According to B3LYP-D4/C-PCM, the third intermediate in the aqueous cleavage of the Si-N bond of Si(NH2)2F-NHSiH3 (a cluster model of silicon nitride) by H2SO4 (3 further explicit waters, etchant at 1 mol/L, its parts already together, associative path; at this point: adduct) has a distance between the central Si and the leaving N of 1.714 Å, a silicon–oxygen distance in the new bond of 1.652 Å and an angle θ between the newly formed bond and the bond to the leaving group (LG) of 123 degrees.

At the B3LYP-D4/C-PCM level, the second transition state of F⁻ attack on the SiCN model cluster Si(NH2)3-NHSi(CH3)3 in aqueous solution (Si–N cleavage pathway) (3 further explicit waters, etchant at 1 mol/L, associative path; at this point: H transfer) shows a distance between the central Si and the leaving N of 1.935 Å and a magnitude of the imaginary wavenumber of 1057 cm-1.

At the B3LYP-D4/C-PCM level, the fourth intermediate in the aqueous cleavage of the Si-N bond of Si(NH2)3-N(SiH3)2 (a cluster model of silicon nitride) by water (helped by NH3) (3 further explicit waters, etchant at 1 mol/L, associative path; at this point: adduct) shows a distance between the central Si and the leaving N of 2.068 Å, a silicon–oxygen distance in the new bond of 1.613 Å and an angle θ between the newly formed bond and the bond to the leaving group (LG) of 87 degrees.

According to B3LYP-D4/C-PCM, transition state 1 of the Si(NHSiH3)3-NH2 + H2F3⁻ reaction in water (Si-N cleavage, silicon nitride cluster model) (3 further explicit waters, etchant at 1 mol/L, associative path; at this point: Si-F forms) has a distance between the central Si and the leaving N of 1.845 Å, a magnitude of the imaginary wavenumber of 81 cm-1, an internuclear distance of the nascent Si–F bond of 2.392 Å and an entering group–reaction centre–leaving group angle of 78 degrees.

At the B3LYP-D4/C-PCM level, the first transition state (TS1) along the pathway by which H3PO4 breaks the Si–N bond of Si(NH2)3-N(CH3)2 (a cluster representing SiCN) in water (3 further explicit waters, etchant at 1 mol/L, associative path; at this point: Si-O forms and H transfer) shows a distance between the central Si and the leaving N of 1.916 Å, a magnitude of the imaginary wavenumber of 63 cm-1, an internuclear distance of the nascent Si–O bond of 2.558 Å and an entering group–reaction centre–leaving group angle of 172 degrees.

According to B3LYP-D4/C-PCM, the first intermediate in the aqueous cleavage of the Si-N bond of Si(NH2)2(OH)-NHSiH3 (a cluster model of silicon nitride) by acid hydrolysis with H3O⁺ (no further explicit waters, etchant at 1 mol/L, associative path; at this point: adduct) has a distance between the central Si and the leaving N of 1.725 Å.

At the B3LYP-D4/C-PCM level, the fifth intermediate in the aqueous cleavage of the Si-N bond of Si(NH2)2F-NHSiH3 (a cluster model of silicon nitride) by H3PO4 (4 further explicit waters, etchant at 1 mol/L, associative path; at this point: adduct) shows a distance between the central Si and the leaving N of 1.947 Å.

At the B3LYP-D4/C-PCM level, the first transition state in the aqueous cleavage of the Si-N bond of Si(OSiH3)2(OH)-NHSiH3 (a cluster model of silicon oxynitride) by H3PO4 (3 further explicit waters, etchant at 1 mol/L, associative path; at this point: Si-O forms) shows a distance between the central Si and the leaving N of 1.855 Å, a magnitude of the imaginary wavenumber of 66 cm-1, an internuclear distance of the nascent Si–O bond of 2.449 Å and an entering group–reaction centre–leaving group angle of 177 degrees.

According to B3LYP-D4/C-PCM, intermediate INT1 of aqueous-phase Si–N bond scission by HF2⁻ in the Si3N4 model cluster Si(NHSiH3)2(NH2)-NHSiH3 (3 further explicit waters, etchant at 1 mol/L, associative path; at this point: adduct) has a distance between the central Si and the leaving N of 1.743 Å, a silicon–fluorine distance in the new bond of 1.753 Å and an angle θ between the newly formed bond and the bond to the leaving group (LG) of 89 degrees.

At the B3LYP-D4/C-PCM level, the sixth transition state in the aqueous cleavage of the Si-N bond of Si(NH2)F2-N(SiH3)2 (a cluster model of silicon nitride) by H3PO4 (3 further explicit waters, etchant at 1 mol/L, associative path; at this point: Si-N breaks) shows a distance between the central Si and the leaving N of 2.572 Å and a magnitude of the imaginary wavenumber of 103 cm-1.

At the B3LYP-D4/C-PCM level, the second intermediate in the aqueous cleavage of the Si-N bond of Si(NHSiH3)2(OH)-NHSiH3 (a cluster model of silicon nitride) by F⁻ (3 further explicit waters, etchant at 1 mol/L, associative path; at this point: adduct) shows a distance between the central Si and the leaving N of 1.978 Å, a silicon–fluorine distance in the new bond of 1.746 Å and an angle θ between the newly formed bond and the bond to the leaving group (LG) of 178 degrees.

According to B3LYP-D4/C-PCM, the second intermediate in the aqueous cleavage of the Si-N bond of Si(OH)2F-NHSiH3 (a cluster model of silicon nitride) by water (3 further explicit waters, in pure water, associative path; at this point: adduct) has a distance between the central Si and the leaving N of 1.732 Å.

At the B3LYP-D4/C-PCM level, the first transition state in the aqueous cleavage of the Si-N bond of Si(NH2)3-NHSiH3 (a cluster model of silicon nitride) by HF2⁻ with NH4⁺ (3 further explicit waters, etchant at 1 mol/L, its parts already together, associative path; at this point: Si-F forms) shows a distance between the central Si and the leaving N of 1.710 Å, a magnitude of the imaginary wavenumber of 106 cm-1, an internuclear distance of the nascent Si–F bond of 2.396 Å and an entering group–reaction centre–leaving group angle of 78 degrees.

At the ωB97X-D3(BJ) level, the protolytic elimination of CH4 from SiCl(CH3)3 + N2H4 to form SiCl(CH3)2(NHNH2) in the gas phase shows a new Si–N bond length in the first product of 1.71 Å, a Si-N Mayer BO (bond formed, product 1) of 1.27, a Si Hirshfeld charge (first product) of 0.41 e, a distance between the newly bonded H and C atoms in the second product of 1.10 Å and a Mayer bond order of the new H-C bond in the second product of 1.00.

At the B3LYP-D4/C-PCM level, the first transition state in the aqueous cleavage of the Si-N bond of SiF3-NHSiH3 (a cluster model of silicon nitride) by HF with H3PO4 (3 further explicit waters, etchant at 1 mol/L, its parts already together, associative path; at this point: Si-F forms and H transfer) shows a distance between the central Si and the leaving N of 1.665 Å, a magnitude of the imaginary wavenumber of 89 cm-1, an internuclear distance of the nascent Si–F bond of 2.687 Å and an entering group–reaction centre–leaving group angle of 78 degrees.

At the B3LYP-D4/C-PCM level, the second transition state in the aqueous cleavage of the Si-N bond of Si(NHSiH3)(NH2)2-NH2 (a cluster model of silicon nitride) by HF with H3O⁺ (3 further explicit waters, etchant at 1 mol/L, its parts already together, associative path; at this point: 2 H transfers) shows a distance between the central Si and the leaving N of 1.702 Å and a magnitude of the imaginary wavenumber of 699 cm-1.

According to B3LYP-D4/C-PCM, the third transition state in the aqueous cleavage of the Si-N bond of Si(NH2)3-N(SiH3)2 (a cluster model of silicon nitride) by F⁻ with NH4⁺ (3 further explicit waters, etchant at 1 mol/L, its parts already together, associative path; at this point: Si-F forms) has a distance between the central Si and the leaving N of 1.786 Å, a magnitude of the imaginary wavenumber of 141 cm-1, an internuclear distance of the nascent Si–F bond of 2.291 Å and an entering group–reaction centre–leaving group angle of 173 degrees.

According to B3LYP-D4/C-PCM, the first intermediate in the aqueous cleavage of the Si-N bond of Si(NH2)2F-NHSiH3 (a cluster model of silicon nitride) by NH2OH (by its O) (3 further explicit waters, etchant at 1 mol/L, associative path; at this point: adduct) has a distance between the central Si and the leaving N of 1.736 Å, a silicon–oxygen distance in the new bond of 1.947 Å and an angle θ between the newly formed bond and the bond to the leaving group (LG) of 90 degrees.

At the B3LYP-D4/C-PCM level, the fifth intermediate in the aqueous cleavage of the Si-N bond of Si(NH2)3-NH2 (a cluster model of silicon nitride) by H3PO4 with H3O⁺ (3 further explicit waters, etchant at 1 mol/L, its parts already together, associative path; at this point: adduct) shows a distance between the central Si and the leaving N of 1.811 Å.

At the B3LYP-D4/C-PCM level, the second transition state in the aqueous cleavage of the Si-N bond of Si(OSiH3)2(NH2)-NHSiH3 (a cluster model of silicon oxynitride) by acid hydrolysis with H3O⁺ (3 further explicit waters, etchant at 1 mol/L, associative path; at this point: H transfer) shows a distance between the central Si and the leaving N of 1.735 Å and a magnitude of the imaginary wavenumber of 270 cm-1.

According to B3LYP-D4/C-PCM, the second saddle point on the pathway for aqueous-phase Si–N cleavage by HF in a Si(OH)3–N(SiH3)2 cluster representing silicon nitride (3 further explicit waters, etchant at 1 mol/L, associative path; at this point: H transfer) has a distance between the central Si and the leaving N of 1.838 Å and a magnitude of the imaginary wavenumber of 1053 cm-1.

At the B3LYP-D4/C-PCM level, the fourth transition state in the aqueous cleavage of the Si-N bond of Si(NH2)3-NHSiF3 (a cluster model of silicon nitride) by acid hydrolysis with H3O⁺ (3 further explicit waters, etchant at 1 mol/L, associative path; at this point: 3 H transfers) shows a distance between the central Si and the leaving N of 1.823 Å and a magnitude of the imaginary wavenumber of 357 cm-1.

According to B3LYP-D4/C-PCM, the second transition state in the aqueous cleavage of the Si-N bond of Si(NH2)2(OH)-NHSiH3 (a cluster model of silicon nitride) by HO2⁻ (keeping its O-O bond) (3 further explicit waters, etchant at 1 mol/L, associative path; at this point: H transfer) has a distance between the central Si and the leaving N of 1.914 Å and a magnitude of the imaginary wavenumber of 844 cm-1.

According to B3LYP-D4/C-PCM, the first intermediate in the aqueous cleavage of the Si-N bond of Si(OH)2-NH in the ring Si(OH)2NH(SiH2NH)2 (a cluster model of silicon nitride) by HF with H3O⁺ (3 further explicit waters, etchant at 1 mol/L, its parts already together, associative path; at this point: adduct) has a distance between the central Si and the leaving N of 1.980 Å, a silicon–fluorine distance in the new bond of 1.711 Å and an angle θ between the newly formed bond and the bond to the leaving group (LG) of 175 degrees.

At the B3LYP-D4/C-PCM level, the first transition state in the aqueous cleavage of the Si-N bond of Si(OPO(OH)2)(OH)2-NHSiH3 (a cluster model of nitride in phosphoric acid) by H3PO4 (3 further explicit waters, etchant at 1 mol/L, associative path; at this point: Si-O forms and 2 H transfers) shows a distance between the central Si and the leaving N of 1.846 Å, a magnitude of the imaginary wavenumber of 104 cm-1, an internuclear distance of the nascent Si–O bond of 2.426 Å and an entering group–reaction centre–leaving group angle of 175 degrees.

At the B3LYP-D4/C-PCM level, the intermediate minimum along the reaction coordinate for Si–N scission by HF in the water-solvated SiCN model cluster Si(OH)3-NHSi(CH3)3 (3 further explicit waters, etchant at 1 mol/L, associative path; at this point: adduct) shows a distance between the central Si and the leaving N of 1.943 Å, a silicon–fluorine distance in the new bond of 1.718 Å and an angle θ between the newly formed bond and the bond to the leaving group (LG) of 179 degrees.

At the B3LYP-D4/C-PCM level, the third intermediate in the aqueous cleavage of the Si-N bond of SiH(NH2)2-NHSiH3 (a cluster model of hydrogen-rich nitride or polysilazane) by acid hydrolysis with H3O⁺ (3 further explicit waters, etchant at 1 mol/L, associative path; at this point: adduct) shows a distance between the central Si and the leaving N of 1.746 Å, a silicon–oxygen distance in the new bond of 1.650 Å and an angle θ between the newly formed bond and the bond to the leaving group (LG) of 120 degrees.

According to B3LYP-D4/C-PCM, the fourth intermediate in the aqueous cleavage of the Si-N bond of Si(NH2)2F-NHSiH3 (a cluster model of silicon nitride) by H2SO4 (3 further explicit waters, etchant at 1 mol/L, its parts already together, associative path; at this point: adduct) has a distance between the central Si and the leaving N of 1.773 Å.

At the B3LYP-D4/C-PCM level, the second transition state in the aqueous cleavage of the Si-N bond of Si(OSiH3)(NH2)2-NHSiH3 (a cluster model of silicon oxynitride) by HF with H3O⁺ (3 further explicit waters, etchant at 1 mol/L, its parts already together, associative path; at this point: 2 H transfers) shows a distance between the central Si and the leaving N of 1.724 Å and a magnitude of the imaginary wavenumber of 586 cm-1.

According to B3LYP-D4/C-PCM, the fourth transition state in the aqueous cleavage of the Si-N bond of Si(NH2)3-N(SiH3)2 (a cluster model of silicon nitride) by water (helped by H2SO4) (3 further explicit waters, etchant at 1 mol/L, its parts already together, associative path; at this point: Si-N breaks) has a distance between the central Si and the leaving N of 2.459 Å and a magnitude of the imaginary wavenumber of 163 cm-1.

According to B3LYP-D4/C-PCM, the fourth intermediate in the aqueous cleavage of the Si-N bond of Si(NH2)3-NHSiH3 (a cluster model of silicon nitride) by water (helped by H3PO4) (3 further explicit waters, etchant at 1 mol/L, associative path; at this point: adduct) has a distance between the central Si and the leaving N of 1.854 Å, a silicon–oxygen distance in the new bond of 1.637 Å and an angle θ between the newly formed bond and the bond to the leaving group (LG) of 110 degrees.

At the B3LYP-D4/C-PCM level, the fifth transition state in the aqueous cleavage of the Si-N bond of Si(NH2)2F-NHSiH3 (a cluster model of silicon nitride) by HF2⁻ with NH4⁺ (3 further explicit waters, etchant at 1 mol/L, its parts already together, associative path; at this point: H transfer) shows a distance between the central Si and the leaving N of 1.961 Å and a magnitude of the imaginary wavenumber of 942 cm-1.